Calculated properties

alpha-NaOH / r²SCAN+rVV10 / E$_{exfol}$: 19.4 meV/Å^2
PbThI$_{6}$ [P-31c] / r2SCAN / shear modulus G: 4 GPa / Young's modulus: 9 GPa
Ga$_{2}$Te$_{3}$ [C222$_{1}$] / HSE06 / theoretical E$_{g}$ (direct): 1.04 eV / theoretical fundamental gap including spin–orbit effects: 0.87 eV [experiment: Ga2Te3 (F-43m): band gap 1.1 eV (298 K)]
Ta$_{4}$PtZn$_{2}$ [P6/mmm] / r2SCAN / ΔE$_{f}$: -0.28 eV/atom
La5Nb2O12 [C2/m] / r2SCAN / maximum on-site magnetic moment: 0.20 μ_B / saturation magnetic polarisation J$_{s}$: 0.00 T / energy change from FM to the most stable non-FM ordering: -4 meV per magnetic atom
Si16BC14N [I-42m] / r2SCAN / shear modulus G: 195 GPa / Young's modulus: 452 GPa
Zr9Ti3C11 [Cm] / r2SCAN / density ρ: 6.10 g/cc / E$_{coh}$: 7.43 eV/atom / N(E$_{F}$): 0.16 per eV per atom
Ti$_{7}$MoN$_{8}$ [P-43m] / r2SCAN / volume: 9.6 Å³/atom
SrCuSi [P2$_{1}$3], (210) surface plane / r2SCAN / ΔE_H* (r2SCAN): -0.59 eV
Ti$_{3}$B$_{4}$F$_{2}$ [P-3m1] / r2SCAN / density ρ: 4.21 g/cc / E$_{compound}$ − E$_{competing}$ phases: 56 meV atom⁻¹ / E$_{coh}$: 6.29 eV/atom / N(E$_{F}$): 0.21 per eV per atom
Sr$_{2}$BN$_{2}$F [Pnma] / r2SCAN / bulk modulus B: 73 GPa
Ti$_{4}$N$_{5}$ [P-1], (131) surface plane / r2SCAN / surface formation energy: 1.30 J m-2
Bi$_{2}$Te$_{3}$ [P6$_{3}$mc] / r²SCAN+D4 / ΔE$_{f}$: -0.27 eV/atom [experiment: Bi2Te3 (R-3m): formation enthalpy -77.4 kJ/mol (298 K)]
K$_{19}$BaO(CN$_{2}$)$_{8}$F$_{3}$ [Cm] / HSE06 / theoretical fundamental gap including spin–orbit effects: 4.45 eV
TmCu3I6 [P-31m, no. 162], H interstitial / the study of a defect (r²SCAN+rVV10, against HSE06's band edges) / defect formation energy at mid-gap under the most favorable growth conditions: 1.46 eV
Mg$_{2}$ScTe$_{4}$ [R-3m] / r²SCAN+rVV10 / density ρ: 4.84 g/cc / E$_{compound}$ − E$_{competing}$ phases: 208 meV atom⁻¹ / E$_{coh}$: 3.43 eV/atom / N(E$_{F}$): 0.31 per eV per atom